1. gallium mononitride (GaN), Zn–F defect pair (Zn_Ga–F_i), charge -1, spin 1/2, about Cs symmetry, nucleus: Ga with 4 N at 1.95 to 1.96 Å, 2.68 Å from the atom with the most spin: HSE (remark: the isotropic part lacks core polarization) A_iso(⁶⁹Ga) -27.5 MHz, b(⁶⁹Ga) (axial hf term, A∥ = a + 2b) 0.77 MHz
2. β-gallia (space group C2/m, monoclinic), Ca–F defect pair (CaGa–FO), charge +1, spin 1/2, on the O site with 3 Ga at a mean 1.91 Å and the Ga site with 6 O at a mean 2.00 Å, about C1 symmetry, nucleus: Ga with 6 O at 1.94 to 2.08 Å, 4.4 Å from the atom with the most spin: HSE (remark: the isotropic part lacks core polarization) A_iso(⁶⁹Ga) -9.77 MHz, b(⁶⁹Ga) (axial hf term, A∥ = a + 2b) 0.79 MHz